Calculations on a neutral N-on-Al antisite (next to 1 C and 3 N) in Al6C3N2 [R-3m] (33-atom cell, from the pure elements) with DFT (PBE) yield a formation energy of 5.19 eV.
Calculations on the AlBN2(11-20) surface [P3m1] (5.7 Å thick layer) with DFT (PBE) (remark: doubtful: it includes the strain energy of another functional's geometry) yield a surface energy γ of 0.66 J m-2.
With MACE-MPA-0+D3(BJ) (machine-learned potential), we obtain for the ZnHgS2(11-20) surface [R3m] (4.0 Å thick layer) a surface energy γ of 0.38 J m-2.
With DFT (PBEsol), we obtain for a carbon atom occupying an oxygen lattice site (C_O) in eta-Pd2Zr4O (1/4 substitution) an energy of substitution of 3.31 eV.